Calculated properties

Within DFT (PBEsol), a vanadium substitutional on osmium in rhombohedral Li₂NbOsO₆ (R-3) (1 in 4) (remark: not the ground state; doubtful) is found to have an energy of substitution of -4.84 eV.

Within PET-OMat-S (machine-learned potential), the point defect Ga_In in AuCu3-type UIn₃ (1 in 24) is found to have an energy of substitution of -0.08 eV.

Within r²SCAN+rVV10, a neutral Cu vacancy (site 1 of 5) in NiCu5 (Amm2) (36-atom cell) is found to have a near-Fermi-level density of states (DOS, window half-width ≈ 0.4 eV) of 0.518 states/eV per atom.

The point defect Ga_Al (site 2 of 3) in triclinic InAl₃B₂As₆ (P1) (1 in 6) was studied in vdW-DF3-opt1 (remark: doubtful: it includes the strain energy of another functional's geometry), where its energy of substitution equals 0.39 eV.

Within MS-PBEl, a tetragonal Hf₂WSi₂(1 0 0) slab (P4/mbm) (9.9 Å film) is found to have a near-Fermi-level density of states (DOS, window half-width ≈ 0.2 eV) of 0.686 states/eV per atom.

A neutral Na vacancy (site 2 of 4) in Na4TiO4 (P-1) (36-atom cell, from the pure elements) was studied in r2SCAN meta-GGA, where its ΔEf equals 4.27 eV.

an orthorhombic MgPdAu₆(1 1 0) slab (Fmmm) (11.7 Å film) was studied in HSE06 hybrid DFT, where its workfunction equals 4.84 eV.

monoclinic Ga₆Al₉As₂P₁₀Sb₃ (C2) (close pair) was studied in r2SCAN meta-GGA (remark: doubtful: the reference from which the result counts may be unsound), where its pair interaction energy E_int (negative values indicate attraction) equals 0.049 eV.

Within HSE06+D3(BJ), the point defect V_Au (q = 0) (2-fold site) in triclinic AuTeH (P-1) (36-atom cell, from the pure elements) (remark: doubtful: it includes the strain energy of another functional's geometry) is found to have a ΔEf of 0.92 eV.

Within r2SCAN meta-GGA, a neutral C vacancy in Zr3NbC2N2 (P-6m2) (32-atom cell, from the pure elements) is found to have a ΔEf of 0.97 eV.

Within r2SCAN meta-GGA, rhombohedral CoNi₂Zn (R-3m) (remark: doubtful) is found to have a lowest q = 0 optical phonon frequency ν_opt (minus sign if imaginary) of 88.91 1/cm.

rhombohedral Mg₂HgZn₂Se₅ (R3m) was studied in DFT (PBEsol), where its formation energy from the elements equals -0.77 eV per atom.

Within rVV10, a two-dimensional structure of rhombohedral TiSe₂ (R-3m) (2 layers) is found to have a cleavage energy Ecl of 0.41 J m⁻².

monoclinic V₂OH₂F₂ (C2/c) was studied in r²SCAN+rVV10, where its mean atomic volume equals 10.7 Å³/atom.

Within TM, rhombohedral Y₈As₃Te₄S (R-3m) is found to have a near-Fermi-level density of states (DOS, window half-width ≈ 0.4 eV) of 0.378 states/eV per atom.

A neutral H interstitial in SrCa3Zn8 (P3m1) (36-atom cell, from the pure elements) was studied in DFT-LDA (remark: doubtful: it includes the strain energy of another functional's geometry), where its ΔEf equals -0.49 eV.